{"compound": "Rb2GeClI3", "space_group": "Immm, No. 71", "method": "PBEsol", "incompressibility [GPa]": 17}